{"compound": "monoclinic CoAs₂", "system": "+4.5% shear strain between [010] and [001]", "method": "MACE-MPA-0 (machine-learned potential)", "strain energy E_s [meV per atom]": 11.20, "shear component of the stress tensor [GPa]": 5.028}
{"compound": "Hf₂Zr₃Ti₃N₈", "space_group": "P2/m, No. 10", "system": "-1.5% biaxial strain in the (001) plane", "method": "SevenNet-l3i5 (machine-learned potential)", "strain energy E_s [meV per atom]": 8.590, "average in-plane stress (tensile positive) [GPa]": -8.471}
{"compound": "Tl₂LiInCl₆", "space_group": "P3̄m1, No. 164", "system": "+2% uniaxial strain along [0001], other dimensions held", "method": "PET-OMat-S (machine-learned potential)", "strain energy E_s [meV per atom]": 1.032, "uniaxial normal stress (compression negative) [GPa]": 0.571}
{"compound": "CoPtPd2Si4", "space_group": "Pm", "system": "+2% uniaxial strain along [010], other dimensions held", "method": "MACE-MPA-0 (machine-learned potential)", "strain energy E_s [meV per atom]": 3.215, "uniaxial normal stress (compression negative) [GPa]": 3.582}
{"compound": "Pt₂GaSb", "space_group": "Pmn2₁, No. 31", "system": "-1.2% biaxial strain in the (001) plane", "method": "PET-OMAD-S (machine-learned potential)", "strain energy E_s [meV per atom]": 2.842, "average in-plane stress (tensile positive) [GPa]": -2.149}
{"compound": "dolomite-type BaB₂TiO₆", "system": "+2% uniaxial strain along [0001]", "method": "SevenNet-0 (machine-learned potential)", "strain energy E_s [meV per atom]": 0.956, "uniaxial normal stress (compression negative) [GPa]": 1.203}
{"compound": "Fe₇PtPd₆", "space_group": "P4/mmm, No. 123", "system": "+1.5% biaxial strain in the (001) plane, other dimensions held", "method": "SevenNet-l3i5 (machine-learned potential)", "strain energy E_s [meV per atom]": 6.090, "average in-plane stress (tensile positive) [GPa]": 4.617}
{"compound": "ordered CoGe₀.₄Si₀.₆", "space_group": "C2/m, No. 12", "system": "+0.75% biaxial strain in the (001) plane", "method": "MACE-MPA-0 (machine-learned potential)", "strain energy E_s [meV per atom]": 0.743, "average in-plane stress (tensile positive) [GPa]": 1.383}
{"compound": "HfO₂", "space_group": "P4₂/nmc, No. 137", "system": "+3% uniaxial strain along [001], other dimensions held", "method": "GGA-PBEsol", "remark": "doubtful", "strain energy E_s [meV per atom]": 8.688}
{"compound": "WCr₃O₁₂", "space_group": "Pm, No. 6", "system": "+3.6% biaxial strain in the (001) plane", "method": "rev-vdW-DF2", "strain energy E_s [meV per atom]": 8.402, "average in-plane stress (tensile positive) [GPa]": 3.195}
{"compound": "α-CsCl", "space_group": "Pm3̄m, No. 221", "system": "+0.5% biaxial strain in the (001) plane", "method": "revPBE", "strain energy E_s [meV per atom]": 0.224, "average in-plane stress (tensile positive) [GPa]": 0.188}
{"compound": "ordered WS₁.₇₅Se₀.₂₅", "space_group": "Pm, No. 6", "system": "-2.4% biaxial strain in the (001) plane", "method": "MACE-MPA-0+D3(BJ) (machine-learned potential)", "strain energy E_s [meV per atom]": 21.22, "average in-plane stress (tensile positive) [GPa]": -8.345}
{"compound": "Cs₂O₆IBr", "space_group": "Cm, No. 8", "system": "-1% biaxial strain in the (001) plane", "method": "SevenNet-0 (machine-learned potential)", "strain energy E_s [meV per atom]": 0.304, "average in-plane stress (tensile positive) [GPa]": -0.221}
{"compound": "Cs₂KInI₆", "space_group": "Fm3̄m, No. 225", "system": "+2.4% biaxial strain in the (001) plane, other dimensions held", "method": "MACE-MPA-0 (machine-learned potential)", "strain energy E_s [meV per atom]": 4.135, "average in-plane stress (tensile positive) [GPa]": 0.502}
{"compound": "YIn₂AlO₆", "space_group": "R3, No. 146", "system": "+0.8% uniaxial strain along [0001]", "method": "r²SCAN", "strain energy E_s [meV per atom]": 0.405, "uniaxial normal stress (compression negative) [GPa]": 1.580}
{"compound": "ordered Si₀.₅Sn₀.₅", "space_group": "R3̄m, No. 166", "system": "-1% biaxial strain in the (11-20) plane", "method": "PET-OMat-S (machine-learned potential)", "strain energy E_s [meV per atom]": 1.909, "average in-plane stress (tensile positive) [GPa]": -1.151}